Computed values

When RbHPo in Amm2, No. 38 is calculated with r²SCAN+rVV10, the mean Bader charge on rubidium atoms is 0.78 e, the mean Bader charge on hydrogen atoms is -0.03 e and the mean Bader charge on polonium atoms is -0.74 e.
We ran r²SCAN on NaPr2(SO4)2F3 in C2/c, No. 15 and found that its mean Bader charge on sodium atoms is 0.91 e, its mean Bader charge on praseodymium atoms is 2.43 e, its mean Bader charge on sulfur atoms is 4.11 e, its mean Bader charge on oxygen atoms is -1.44 e and its mean Bader charge on fluorine atoms is -0.82 e.